DFT results

Within PET-OMat-S (machine-learned potential), the (10-10) facet of In3NiRh2Y3 (space group P-62m) (6.4 Å thin film) is found to have a surface energy of 1.2 J/m2.
The (110) facet of FeHf4Si (space group P4/mcc) (9.0 Å thin film) was studied in mBEEF (remark: doubtful: it includes the strain energy of another functional's geometry), where its surface energy equals 1.8 J/m2.
The (001) facet of NiZrGe (space group P4/nmm) (12.8 Å thin film) was studied in rev-vdW-DF2 (remark: doubtful: it includes the strain energy of another functional's geometry), where its surface energy equals 1.7 J/m2.
Within r2SCAN meta-GGA, the (110) facet of AlMo4Nb5 (space group P4/mmm) (6.9 Å thin film) is found to have a surface energy of 2.6 J/m2.